First-principles data

Ti3C2 (R3m), +1% biaxial strain in the (0001) plane by PET-OMat-S (machine-learned potential) -> ΔE vs. the undeformed cell 2.916 meV per atom, mean in-plane stress (negative in compression) 3.889 GPa
LaAgO₂ (P6̄m2, No. 187), -3% (0001) biaxial strain by r2SCAN (remark: doubtful: it includes the strain energy of another functional's geometry) -> ΔE vs. the undeformed cell 10.14 meV per atom